At the r2SCAN meta-GGA level, NH4Cd2F5 [Pnma] shows a shear modulus of 23 GPa and a Young's modulus of 62 GPa. At the r2SCAN meta-GGA level, LiAgCu2HfTe2S2 [Cmm2] shows a shear modulus of 20 GPa and a Young's modulus of 51 GPa.